First-principles data

Fr3Y(AsO4)2 (space group P-3m1) was studied in r2SCAN, where its electron effective mass equals 0.38 m_e.
Within r2SCAN, hexagonal Sc₅Ag₃ (space group P6₃/mcm) is found to have a mean Bader basin volume (Sc) of 14.8 Å³ and a mean Bader basin volume (Ag) of 32.3 Å³.
Within r2SCAN+rVV10, InSb3S6 (space group Cmc21) is found to have a mean Bader basin volume (In) of 19.6 Å³, a mean Bader basin volume (Sb) of 22.5 Å³ and a mean Bader basin volume (S) of 29.0 Å³.
orthorhombic Mg₃Zn₂Ga₉ (space group Immm) was studied in r2SCAN, where its mean Bader charge (Mg) equals 1.55 e, its mean Bader charge (Zn) equals -0.15 e and its mean Bader charge (Ga) equals -0.48 e.
Within HSE06, rhombohedral Li₄BeN₂ (space group R3̄m) is found to have a theoretical least direct gap of 3.59 eV and a theoretical band gap with spin-orbit coupling of 3.03 eV.
tetragonal Ti₃NbFe₄ (space group P4/mmm) was studied in r2SCAN, where its reflectance (450 nm) equals 48 %, its reflectance (550 nm) equals 49 %, its reflectance (633 nm) equals 52 % and its reflectance (650 nm) equals 52 %.
trigonal TlBiZnCl₆ (space group P3̄1c) was studied in r2SCAN+rVV10, where its formation energy equals -1.3 eV/atom.
trigonal BaYAu₂Ge₂ (space group P3̄m1) was studied in r2SCAN, where its reflectance (450 nm) equals 39 %, its reflectance (550 nm) equals 49 %, its reflectance (633 nm) equals 54 % and its reflectance (650 nm) equals 53 %.
Within r2SCAN, Ca2Pt4Ge3Bi (space group P-4m2) is found to have an interband ε2 (3 eV) of 6.7 and an interband ε2 (5 eV) of 8.2.
Within r2SCAN, BaAuGaGe2 (space group I-4m2) is found to have an electrons per atom (filled shells, Ba 5p) of 6.0, a band centre from the Fermi level (filled shells, Ba 5p) of -13.75 eV, an electrons per atom (filled shells, Au 5d) of 9.7, a band centre from the Fermi level (filled shells, Au 5d) of -4.86 eV, an electrons per atom (filled shells, Ga 4s) of 1.3 and a band centre from the Fermi level (filled shells, Ga 4s) of -6.15 eV.
hexagonal Y₃MnInS₇ (space group P6₃) was studied in r2SCAN, where its elastic constant (C11) equals 98.6 GPa, its elastic constant (C12) equals 29.6 GPa, its elastic constant (C13) equals 36.1 GPa, its elastic constant (C33) equals 104 GPa and its elastic constant (C44) equals 32.9 GPa.
orthorhombic Y₂InN (space group Cmcm) was studied in r2SCAN, where its field gradient Vzz (In) equals 9.87 ×10²¹ V/m², its field gradient's asymmetry (In) equals 0.37, its quadrupole coupling size (In) equals 184 MHz, its highest NQR line (In) equals 30.4 MHz, its field gradient Vzz (N) equals -0.97 ×10²¹ V/m² and its field gradient's asymmetry (N) equals 0.12.
tetragonal SrCoSn₃ (space group I4mm) was studied in r2SCAN, where its width of hyperbolic range equals 0.00 eV and its mean interband ε2 from 800 to 2500 nm equals 35.
Within r2SCAN+U, tetragonal Sr₃Fe₂RhO₉ (space group P4/mmm) is found to have an interband ε2 (3 eV) of 7.1 and an interband ε2 (5 eV) of 2.3.
monoclinic Li₃YPu₂Te₆ (space group C2/m) was studied in r2SCAN+rVV10 shifted to the HSE06 gap, where its refractive index at 589 nm (at 10° from c) equals 2.93, its refractive index at 589 nm (at 19° from a) equals 3.12 and its refractive index at 589 nm (at 17° from b) equals 3.17.
monoclinic BiAlCl₆ (space group P2₁/c) was studied in r2SCAN+rVV10 shifted to the HSE06 gap, where its refractive index at long wavelengths equals 1.85, its electronic permittivity equals 3.44, its refractive index at 589 nm equals 1.90, its birefringence at long wavelengths equals 0.042, its birefringence at 589 nm equals 0.050 and its Abbe number equals 26.
orthorhombic Zr₆GaC₄ (space group Cmcm) was studied in r2SCAN, where its resistivity times mean free path along worst axis equals 52.4 ×10⁻¹⁶ Ω m² and its spin polarisation of current equals 17 %.
monoclinic FrPu₂Cl₆ (space group C2/m) was studied in r2SCAN+rVV10, where its sizes of spin moments (with spin-orbit coupling, Pu) equals 4.92 μB and its net spin moment (with spin-orbit coupling) equals 10.72 μB per formula unit.
Within r2SCAN, cubic Pt₆CuGa (space group Fm3̄m) is found to have a bulk modulus of 242 GPa.
rhombohedral BaSrCuGe (space group R3m) was studied in r2SCAN+rVV10, where its states at the Fermi level equals 0.67 per eV per atom.
Within r2SCAN, tetragonal Ba₂AgIn₃Ga₄ (space group P4̄m2) is found to have a unscreened plasma energy of free electrons of 4.16 eV, a least unscreened plasma energy over polarisations of 3.03 eV, a lowest plasmon of 11.06 eV, a plasmonic quality −ε1/ε2 at 633 nm of 0.03, a sunlight absorbed by an opaque piece of 39 % and a daylight through a 10 nm film of 21 %.
AgMn4S8 (space group F-43m) was studied in r2SCAN, where its elastic constant (C11) equals 83.6 GPa, its elastic constant (C12) equals 51.3 GPa and its elastic constant (C44) equals 31.1 GPa.
hexagonal NdGa₂ (space group P6/mmm) was studied in r2SCAN, where its elastic constant (C11) equals 184 GPa, its elastic constant (C12) equals 47.0 GPa, its elastic constant (C13) equals 34.2 GPa, its elastic constant (C33) equals 120 GPa and its elastic constant (C44) equals 60.8 GPa.
tetragonal Ti₃WAl₂ (space group P4/mmm) was studied in r2SCAN, where its formation energy equals -0.3 eV/atom.
Within r2SCAN, 99Ru Mössbauer spectroscopy of full-Heusler Ru₂HfAl is found to have an isomer shift against Ru metal (Ru) of -0.32 mm/s and a quadrupole coupling (Ru) of 0.00 mm/s.
Within r2SCAN, Ti2WAu (space group P4/mmm) is found to have a unscreened plasma energy of free electrons of 4.54 eV, a least unscreened plasma energy over polarisations of 4.03 eV, a lowest plasmon of 13.20 eV, a sunlight absorbed by an opaque piece of 41 %, a daylight through a 10 nm film of 16 % and a width of hyperbolic range of 0.00 eV.
rhombohedral Cu₃Zn₂ (space group R3̄m) was studied in r2SCAN, where its states at the Fermi level equals 0.27 per eV per atom.
rhombohedral Tl₂U₃TiO₁₂ (space group R3̄m) was studied in r2SCAN, where its formation energy equals -2.8 eV/atom.
Within r2SCAN, orthorhombic SrIrCu (space group Imma) is found to have an interband ε2 (0.5 eV) of 37, an interband ε2 (0.75 eV) of 29, an interband ε2 (1 eV) of 29, an interband ε2 (1.25 eV) of 23, an interband ε2 (1.5 eV) of 24 and an interband ε2 (2 eV) of 20.
Pt2Ag4Au3 (space group C2/m) was studied in r2SCAN, where its colour CIELAB (L*) equals 82, its colour CIELAB (a*) equals 0.00, its colour CIELAB (b*) equals 7 and its colour CIELAB (C*) equals 7.
tetragonal AlTaVO₆ (space group P4₂nm) was studied in r2SCAN+U, where its electrons per atom (filled shells, O 2p) equals 5.0 and its band centre from the valence band top (filled shells, O 2p) equals -3.39 eV.
Within r2SCAN, monoclinic Tl₂Cu₂HfS₄ (space group C2/m) is found to have a formation energy of -0.9 eV/atom.